First-principles data

crystal & system & functional & remark & result \\
\hline
near-interface V_Si in a SiO₂/Si₀.₇₅Ge₀.₂₅(001) stack (Si₀.₇₅Ge₀.₂₅ strained to Si) & distance into Si₀.₇₅Ge₀.₂₅ from interface 2: 0.6 Å, first coordination shell of 2 O and 2 Si & hybrid DFT (HSE06) & one site in one model; this method missed its lab check & isotropic HFCC (29Si) of the atom with the largest spin population, charge state +1 -215.8 MHz \\
single Ru atom on unsupported graphene with a six-carbon hole (one ring) functionalized with F, one per rim atom on all 6 rim atoms & - & HSE06+rVV10 on r²SCAN+rVV10 geometries & the same calculation in r2SCAN+rVV10 missed its lab check; the highest hop lies on one face, not in the crossing & transition-state energy for penetration relative to the free atom 0.17 eV; ETS for penetration vs. adatom on the pristine sheet 1.53 eV \\
otherwise hydrogen-covered GaN(0001) surface & reaction H2(g) + C2H5* → H* + C2H6(g) (exchange with a surface group; the molecule's H atom bonds to the surface group's C atom, and the rest of the molecule stays on the surface) at a surface Ga atom, H adatoms at 0.75 per surface atom, one of them on an adjacent Ga, 1.05 nm² cell & transition-state theory on HSE06-D3(BJ)//r²SCAN+rVV10 & not checked against measurements & log10 of the gas-surface reaction rate in s⁻¹ per free site at a reactant gas pressure of 1 Torr and 700 °C -0.6; log10 of the gas-surface reaction rate in s⁻¹ per free site at a reactant gas pressure of 1 Torr and 900 °C 0.1; log10 of the gas-surface reaction rate in s⁻¹ per free site at a reactant gas pressure of 1 Torr and 1100 °C 0.7 \\
bare AlN(10-10) & etch step CHF3(g) → CF2 (near the surface, with no covalent bond to it) + F (on 1 Al) + H (on 1 N) (CHF3 breaking its C-F bond), 0.93 nm² cell & rev-vdW-DF2//r²SCAN+rVV10 & not checked against measurements & E_act (adsorbed reactants → TS) 0.32 eV; saddle-point energy relative to the separated-reactant asymptote -0.32 eV; backward barrier 0.86 eV \\
amorphous form of InGaZnO₄ & O atom (bonded to 2 In and 1 Zn; 3.36 Å from the defect) at an O vacancy (charge +2; the missing O was bonded to 2 In and 1 Ga; nearest metals Ga at 2.4 Å, In at 2.5 Å, In at 2.5 Å, Ga at 3.0 Å and Zn at 3.1 Å) & DFT (r2SCAN) & not checked against measurements; a learned potential made the glass; without the cell's charged background, about 0.2 eV higher per unit of positive charge; with the core hole its sign may differ & O 1s binding energy shift without final-state effects, relative to the O average in the defect-free film -0.09 eV; O 1s binding energy shift without final-state effects, relative to the same atom in the absence of the defect 0.26 eV \\
pristine Ir(111) & surface Ir atom (bonded to 9 Ir, and to Cl and Si of the adsorbate; level with the adsorbate-free surface's top heavy atom) beside reacted SiH2Cl2 (split into Cl2Si (on Ir) and 2 × H (on Ir)), surface coverage 0.98 nm⁻² & r²SCAN on r²SCAN+rVV10 geometries & other products may be lower & Bader atomic charge q(Ir) in the electronic ground state 0.03 e; Bader charge of Ir with the core hole (hole charge included) -0.13 e \\
gas-phase dissociation SiF2(NEtMe)⁺ → SiF(NEtMe)⁺ + F & - & ωB97M-V//ωB97X-D3(BJ) & not checked against measurements & reaction energy for dissociation at 0 K 6.01 eV \\
bare W(110) surface & benzotriazole adsorbed, supercell area 1.13 nm², p_gas = 10 Pa & transition-state theory on r²SCAN+rVV10 & - & log10 of the equilibrium fractional coverage of the molecular (non-dissociated) precursor state at 250 °C, ignoring its reactions 0.0 \\
splitting of surface-bound SiI₂OC(CH₃)(CHC(CH₃)(O)) into surface-bound acac and SiI₂ fragments on the RhSi(011) slab terminated by silicon (structure type MnP, cell edges b < a < c) & acac: acetylacetonate & harmonic transition-state theory on RPBE//rev-vdW-DF2 & - & lg(k_fwd/s⁻¹) at 200 °C 4.3; lg(k_fwd/s⁻¹) at 300 °C 6.1; lg(k_fwd/s⁻¹) at 400 °C 7.3; log10 of the reverse rate constant in s⁻¹ at 300 °C, per site at unit coverages 8.8 \\
gas-phase dissociative ionization e⁻ + Ge(SiMe3)Cl3 → Ge(SiMe3)Cl2⁺ + Cl + 2 e⁻ & - & ωB97M-V//ωB97X-D3(BJ) & not checked against measurements & thermodynamic energy threshold E_thr at 0 K 10.81 eV \\
amorphous InZnO_x (In/Zn = 1/2) & In atom (bonded to 5 O; 3.23 Å from the defect) at interstitial H (charge +1; as a hydroxyl; nearest metals Zn at 2.4 Å, Zn at 2.6 Å, Zn at 2.6 Å, In at 2.7 Å and Zn at 2.8 Å) & HSE06 on r²SCAN geometries & such values missed their lab check, which had only other elements; a learned potential made the glass & C_Q(¹¹⁵In) -197 MHz \\
the aqueous cleavage of the Ga-O bond of Ga(OH)F(H2O)-OGa(OH)2(H2O) (a cluster model of Ga2O3) by HCl & 3 further explicit waters, etchant at 1 mol/L, its parts already together, a path on which the metal first binds the new group & ωB97M-V/SMD//B3LYP-D4 & this method missed its lab check; the metal has fewer neighbors than in many solids, so may react far more easily than its film; the metal may hold too few waters; ωB97M-V's barriers on metals are below measured ones; forms with a further bridge, which can be much lower, were left out & gas-phase electronic energy component of the Gibbs free energy of activation at 25 °C 62.5 kJ mol⁻¹; continuum solvation correction ΔΔG_solv to the free-energy barrier at 25 °C -31.1 kJ mol⁻¹; zero-point energy contribution to the Gibbs free energy of activation at 25 °C 3.2 kJ mol⁻¹; thermal enthalpy contribution to the Gibbs free energy of activation at 25 °C -5.1 kJ mol⁻¹; −TΔS contribution to ΔG‡ at 25 °C 11.4 kJ mol⁻¹ \\
gas-phase dissociative ionization e⁻ + GaMe(NEt2) → GaMe⁺ + NEt2 + 2 e⁻ & - & B2GP-PLYP-D3(BJ)//ωB97X-D3(BJ) & not checked against measurements & thermodynamic energy threshold E_thr at 0 K 9.37 eV \\
the aqueous cleavage of the Si-Si bond of Si(SiH3)2(OH)-SiH3 (a cluster model of silicon) by F⁻ & no further explicit waters, etchant at 1 mol/L, associative path & LC-ωPBE-D3(BJ)/SMD//B3LYP-D4 & this method missed its lab check; with so few waters the separated reactants lie too high, so the etchant seems too reactive & relative Gibbs energy of the post-reaction complex (25 °C, separated reactants as zero) -88.8 kJ mol⁻¹ \\
non-crystalline SiCN hydrogenated to 39 at.% H (cell formula Si₃₆N₂₂C₂₈H₅₄) & reaction Si-CH3 + HCl → Si-Cl + CH4 of one molecule with one Si-CH3 bond, unreacted molecule next to one representative bond, d(Si–C) = 1.86 Å, attacked Si bound to 2 N + 2 C, leaving C to 3 H + 1 Si, angles to the bond at C = 110°, 110°, 113° & r²SCAN+rVV10 & the glass is a bond-switching model & Bader atomic charge Q of the attacked silicon centre 2.97 e; net Bader charge on the departing C -0.76 e; atoms-in-molecules (AIM) net charge of the molecule's chlorine -0.37 e; net Bader charge on the transferring H 0.31 e \\
gaseous Pd(PMe3)⁺ & doublet, cation of: (trimethylphosphine)palladium & ωB97X-D3(BJ) & - & Pd-P internuclear distance 2.246 angstrom \\
W interstitial within a freestanding 2H-WSe₂ monolayer & - & hybrid DFT (HSE06) & the same atoms are lower as another defect; such sites, shapes and spins missed their lab check & net spin polarization N_↑ − N_↓ in the +2 charge state 0.0 μB; net spin polarization N_↑ − N_↓ in the +1 charge state 1 μB; net spin polarization N_↑ − N_↓ in the 0 charge state 0.0 μB; net spin polarization N_↑ − N_↓ in the -1 charge state 1 μB \\
initially bare monoclinic HfO2(-111), after replacing 6.9 O per nm² by 2 Br each & 1.31 nm² cell & r²SCAN+rVV10 & a rebuilt layer, which a real surface needn't reach & pre-modification mean Bader charge of surface Hf that becomes bonded to 2 added Br 2.69 e; mean Bader charge of surface Hf bonded to 2 added Br, after modification 2.61 e; dbb(Hf–O), mean over intact back bonds, before modification, surface Hf bonded to 2 added Br 2.149 angstrom; average length of the unbroken Hf–O back bonds after surface modification, for surface Hf atoms with 2 added Br attached 2.082 angstrom \\
B4 ZnO & Mo-for-Zn substitution, +4 charge state, 1 × 10²⁰ defects per cm³, at 300 K within the relaxation time approximation, excluding scattering by free carriers & PBEsol (partly with r²SCAN force constants) + T-matrix and Boltzmann transport & the same calculation in r2SCAN missed its lab check on dopants that give free carriers; the defect's scattering is probably a little low; the change in the bonds probably reaches beyond the atoms calculated; rough, as a distortion around the defect is nearly unstable & phonon frequency at 50% cumulative lattice thermal conductivity 1.6 THz; mean free path below which phonons carry 50% of the heat 29 nm \\
Co(0001), with a full layer of H in fcc hollows & band of the in-plane vibration of H bonded to three Co (the 4th highest in wavenumber of 4 such; 6 modes per cell), cell area 0.8 nm² & DFT (PBEsol) & not checked against measurements & IR band intensity per simulation cell (electric field along the surface normal) 0.0 km/mol \\
ZrO₂ (polar orthorhombic Pca2₁) doped with Sc on 6.25% of the cation sublattice and charge-balanced by vacancies on 1.56% of O sites & (001) epitaxial film, biaxial strain of 0%, alloy modelled by one Zr₃₀Sc₂O₆₃ SQS, spatially uniform switching via a tetragonal structure & DFT (PBEsol) & the same calculation in r2SCAN+rVV10 missed its lab check; real films switch at far lower fields & homogeneous-switching coercive field from the path's steepest slope, forward 8.4 MV/cm; backward intrinsic coercive field (maximum-slope estimate from the switching path) 7.8 MV/cm \\
self-adatom on bcc Mo(321) & bigger slab supercell, 144 atomic sites, without reconstruction & DFT (PBEsol) & not checked against measurements & E^f with respect to bulk 0.51 eV \\
c-Si & Ge interstitial, total magnetic moment 0 μB for q = 0 and 1 μB for q = -1 & HISS & such values missed their lab check & spectral width of the emission at T = 0 K (h⁺ capture, initial q = -1) 0.09 eV \\
F/NH-terminated a-Si₃N₄ (4.3 F/nm², 4.3 NH/nm²) & etch step (*N)SiF3 + H(g) → *NH + SiF3(g) (H• breaking the last Si-N back bond, from the N side; once the site has reacted with 2 HF), at a site with one Si that starts bonded to F at 1.57, F at 1.58, F at 1.58 and N at 1.67 Å, whose 1.67 Å bond breaks, 1.16 nm² cell & HSE06-D3(BJ)//r²SCAN+rVV10 & one patch of a glass that a learned potential made; one site of one small amorphous model; the surface is metastable, as it has a lower form & calculated Eg of the thin slab before reaction, surface states included 5.08 eV; E_HOMO − E_vac of the slab before reaction -6.86 eV; lowest unoccupied level of the slab relative to the vacuum level before reaction -1.79 eV; calculated band gap of the thin slab at the transition state, including surface states 2.77 eV \\
Mg in place of one Ni atom 4.0 Å below the Ni/Si-terminated NiSi(111) surface & axes b < a < c & rev-vdW-DF2 & - & vertical position of Mg above the clean surface's outermost atoms -3.82 angstrom; shift of Mg from its lattice site 0.22 angstrom; Mg–Si nearest-neighbour distance 2.47 angstrom; Mg–Ni nearest-neighbour distance 2.62 angstrom; Bader charge on Mg 1.49 e; greatest distance moved by a host atom 0.30 angstrom \\
gaseous Si(CH3)3(N(C(CH3)(NCH(CH3)2))(CH(CH3)2)) & - & PBE0-D3(BJ) & - & permanent dipole moment 2.30 D; HOMO energy level -6.06 eV; calculated ΔE_HOMO-LUMO 5.75 eV; zero-point vibrational energy 937.0 kJ mol⁻¹; S°(298 K) 592 J/(mol K) \\
dimerized Ge(100)-(2×1) slab with one Ge–OH and one Ge–H bond per dimer (all Ge–OH on the same side of the row) & band of the C-H stretch of CH2 bonded to C and N (the higher in wavenumber of 2 such; one mode per cell) at the reacting site after the step O-H* + Hf(NEtMe)4 → O-Hf(NEtMe)3* + HNEtMe, cell area 1.3 nm² & rev-vdW-DF2 & the product may have lower forms & harmonic vibrational wavenumber ν̃ 2941 cm^-1 \\
charge-compensated Mg-doped tetragonal ZrO₂ (P42/nmc) with Mg on 3.12% of cation sites and vacancies on 1.56% of O sites & lattice-matched to the polar phase's (111) plane under -1% biaxial strain, own minimum-energy orientation, cation disorder from a single Zr₃₁MgO₆₃ SQS & DFT (r2SCAN) & the same calculation in r2SCAN+rVV10 missed its lab check & energy relative to the polar orthorhombic Pca2_1 film 16.6 meV per formula unit \\
amorphous Al₂O₃ surface bearing 7.2 OH groups per nm² & reaction C3H7Cl2Si* + H2 → C3H8Cl2Si + H* at a full inhibitor layer of trichloro(propyl)silane (bound by Si(nPr)Cl3 + H* → SiC3H7Cl2* + HCl; 2.7 per nm²), supercell area 1.11 nm², p_gas = 10 Pa & transition-state theory on r²SCAN+rVV10 & this method missed its lab check on layers' densities and losses; one patch of a glass that a learned potential made; other bonds change too; the slab has a lower form & Arrhenius activation energy of the gaseous product's desorption step, 250 °C 0.74 eV; log10 of the prefactor of desorption of the gaseous product in s⁻¹ at 250 °C 18.4; log10 of the first-order rate constant for desorption of the gaseous product in s⁻¹ at 250 °C 11.2 \\
polar dissociation of an isolated GeCl₂(NH₂) molecule to GeCl(NH₂)⁺ and Cl⁻ by electron impact & - & PBE0-D3(BJ)//ωB97X-D3(BJ) & not checked against measurements & thermodynamic energy threshold E_thr at 0 K 7.93 eV \\
clean Si0.5Ge0.5(001)-2×1 & band of the umbrella of SiH3 bonded to Si (one mode per cell) at the reacting site after the step SiH4(g) → SiH3* + H* (at the two atoms of one dimer (bare Si and bare Si)), 2.5 nm² cell & rev-vdW-DF2 & not checked against measurements; the product may have lower forms & IR band intensity per simulation cell (electric field along the surface normal) 110 km/mol \\
interstitial F at the Si-terminated CoSi₂(111)/N-terminated WC-type TaN(0001) coincidence interface & 1 solute per 0.86 nm², 7:12 surface unit cell match, twist angle 10.9°, TaN strain -2.2% and -2.2% & DFT (r2SCAN) & this method missed its lab check; an idealized interface, with no sites tried inside the TaN; a lower structure may exist; the clean interface may be only metastable; the fracture surfaces are metastable; the conductor would break within itself first & Rice-Wang ΔW_sep per solute, solute retained on the cleaved TaN surface (< 0 embrittling) -2.95 eV; solute effect on work of separation, ΔW_sep per unit area, solute on the TaN cleavage surface -0.55 J/m2 \\